We ran r2SCAN meta-GGA on Dy4 Ni1 Tl1 [F-43m, #216] and found that its rigidity modulus is 26 GPa and its elastic modulus is 69 GPa.

We ran r2SCAN meta-GGA on H4 Pb1 Pd8 [I4/mmm, #139] and found that its rigidity modulus is 38 GPa and its elastic modulus is 105 GPa.

When LiTl2GaF6 [Fm-3m] is calculated with r2SCAN meta-GGA, the rigidity modulus is 13 GPa and the elastic modulus is 37 GPa.

When LaCo3SiB [P6/mmm] is calculated with r2SCAN meta-GGA, the rigidity modulus is 68.8 GPa and the elastic modulus is 182 GPa.